DFT results

MoN2 (space group P63/mmc), pressurized to 15 GPa; BLYP; calculated band gap Eg: 1.08 eV
Ba2BiI (space group R-3m); GW (G₀W₀@r2SCAN); calculated band gap Eg: 1.78 eV